DFT results

## Sc2AlInN4 (space group Pmm2)
LDA results
remark: doubtful: the cell and its end members may not have kept one structure
energy of mixing from ScInN2 and ScAlN2 in the Pmmn structure: 63.52 meV/atom